First-principles data

YHfIr2 (P4/mmm), Nb substituting for Hf, 1 in 8 by PET-OMat-S (machine-learned potential) -> substitution energy E_sub 1.50 eV
Ba₃SrNb₂O₉ (P3̄m1), Ba-site Lu (Lu_Ba) (12-fold site), sublattice concentration 1/9 by r²SCAN -> total magnetic moment per cell 1 Bohr magnetons, highest spin magnetic moment among all atomic sites 0.083 Bohr magnetons
Ba₄Sn₁₁Ge (Imm2) by r²SCAN -> formation energy -0.46 eV atom⁻¹
AuAl (Cmcm), Al-site Ga (Ga_Al), sublattice concentration 1/12 by GGA-PBEsol -> mean density of states in a window of roughly ±0.4 eV centred on EF 0.254 states/eV per atom
MnFe8Pt3 (P2/m), Au substituting for Pt (next to 11 Fe and 1 Mn), 1 in 6 by r²SCAN (remark: not the ground state) -> mean density of states in a window of roughly ±0.4 eV centred on EF 0.613 states/eV per atom, DOS spin polarization near EF -55.49 %, total magnetic moment per cell 56.74 Bohr magnetons, highest spin magnetic moment among all atomic sites 3.845 Bohr magnetons
Ag₅In₃ (Cmmm) by vdW-DF2 -> mean density of states in a window of roughly ±0.4 eV centred on EF 0.362 states/eV per atom
La₂Zn₇Ga (P4̄m2) by r²SCAN -> a 4.344 Å, c-axis length 10.27 Å
(110) CsTiSeS₂ surface (P1̄), 13.7 Å thick film by PET-MAD-S 1.6+D3(BJ) (machine-learned potential) -> surface energy 0.74 J/m^2
Ga₄Se₃S (Pmc2₁), neutral Ga monovacancy (V_Ga) (site 2 of 4), 32-atom cell, chemical potentials of the pure elements by rVV10 -> formation energy 2.25 eV
Mg2FeTaO6 (R3), Cl substituting for O (site 1 of 2), 4.17% Cl by PBEsol+DMFT (remark: not the ground state) -> highest long-lived on-site d-electron moment in the paramagnetic (PM) phase 4.754 Bohr magnetons, largest instantaneous d-shell moment m_inst 4.777 Bohr magnetons
(001) La₃Pt₃P₂ surface (Cmcm), 7.7 Å thick film by rev-vdW-DF2 -> work function Φ 4.20 eV
Nb₂AlC MAX phase by r²SCAN+SOC -> mean density of states in a window of roughly ±0.4 eV centred on EF 0.353 states/eV per atom
Nb₄Co₄Si₃Ge (P4̄3m) by GGA-PBEsol -> direction-averaged hole mass mh (harmonic mean) 0.550 mₑ, GH 112.5 GPa, modulus of elasticity (Hill average) 285.9 GPa, maximum phonon frequency at Γ (simulation cell) 374.3 1/cm, ΔE_mix vs. F4̄3m NbCoGe and F4̄3m NbCoSi 0.310 meV atom⁻¹, ν_VRH 0.270
Ti2Pd2Sn (R-3m), (0001) surface, 4.7 Å film by HSE -> theoretical band-gap energy 0.00 eV
TiNbCN (P4mm) by OFR2 -> mean density of states in a window of roughly ±0.4 eV centred on EF 0.423 states/eV per atom
PdHgRh2O6 (Cmmm) by TM -> mean density of states in a window of roughly ±0.4 eV centred on EF 0.651 states/eV per atom
(101̄0) K₂AgNiBr₆ surface (R3̄), 6.3 Å thick film by GGA-PBEsol -> average distance from each atom to its closest neighbor 2.566 Å, extent of the slab's atomic coordinates along the surface normal 7.125 Å, shortest interatomic contact 2.260 Å
Pt₅GaP (P4/mmm) by r²SCAN -> mean density of states in a window of roughly ±0.4 eV centred on EF 0.194 states/eV per atom
Pd2Cu7 (P-31m), (10-10) surface, 7.8 Å film by HSE (remark: doubtful: it includes the strain energy of another functional's geometry) -> surface energy 1.47 J/m^2
NaTaOCl₄ (C2/m), sheet, 2-layer by HSE06+D3 (remark: doubtful: the cells may differ in a second way, such as a distortion that only some of them made, so their differences needn't come from the stated change) -> electron affinity 4.57 eV
WO₃ (Pbcm), W-site vanadium, sublattice concentration 1/8 by HSE (remark: doubtful) -> total magnetic moment per cell 0.500 Bohr magnetons, highest spin magnetic moment among all atomic sites 0.092 Bohr magnetons
Mg₅Zn (R32), Zn-site Hg (Hg_Zn), sublattice concentration 1/8 by r²SCAN -> a 5.353 Å, c-axis length 15.14 Å, average nearest-neighbor distance at the 12-coordinate dopant site 3.111 Å, per-atom volume change ΔV/V0 0.456 %
(100) Sc₄Ru₃Co surface (I4/mmm), 11.1 Å thick film by HSE -> theoretical band-gap energy 0.00 eV
TaMo₃S₆Se₂ (P6̄m2) by HSE12 -> mean density of states in a window of roughly ±0.4 eV centred on EF 0.135 states/eV per atom
(100) MgAg₂SiS₄ surface (I4̄2m), 13.7 Å thick film by GGA-PBEsol -> surface energy 0.77 J/m^2
VGeO4 (I-4) by r²SCAN -> highest spin magnetic moment among all atomic sites 0.798 Bohr magnetons
BeCu (Pm-3m), (110) surface, 9.4 Å film by r²SCAN -> work function Φ 5.20 eV
(101̄0) Ca₃Mg₃In₂Ga surface (P6̄2m), 20.6 Å thick film by r²SCAN+D3(BJ)-ATM -> work function Φ 3.18 eV
Y2MnNiO6 (C2/m) by PBEsol+DMFT -> highest long-lived on-site d-electron moment in the paramagnetic (PM) phase 2.956 Bohr magnetons, largest instantaneous d-shell moment m_inst 3.142 Bohr magnetons
RbBaHgBi (F4̄3m) by HSE -> theoretical minimum direct energy gap 1.389 eV
CrIr₃ (Pm3̄m) by PBEsol+DMFT -> highest long-lived on-site d-electron moment in the paramagnetic (PM) phase 1.082 Bohr magnetons, largest instantaneous d-shell moment m_inst 2.305 Bohr magnetons
WMo10 (C2/m), (100) surface, 4.8 Å film by HSE -> work function Φ 4.21 eV